Simulation summary

an antiparallel bilayer of H-WTe2 on SnS2 in AbC BaB stacking (sites lettered from the bottom, anions in capitals, strained to a common lattice) was studied in optB86b-vdW (remark: not checked against measurements; rough, as the gap is nearly or fully closed; sensitive to the choice of valence shells), where its energy relative to AbC AcA stacking equals 31.15 meV per unit cell and its distance from the top atomic plane of the lower layer to the bottom atomic plane of the upper layer equals 3.279 Å.
Within rev-vdW-DF2, an antiparallel bilayer of H-WTe2 on ZrS2 in AbC BaB stacking (sites lettered from the bottom, anions in capitals, strained to a common lattice) (remark: not checked against measurements; rough, as the gap is nearly or fully closed; sensitive to the choice of valence shells) is found to have an energy relative to AbC AcA stacking of 35.78 meV per unit cell and a distance from the top atomic plane of the lower layer to the bottom atomic plane of the upper layer of 3.282 Å.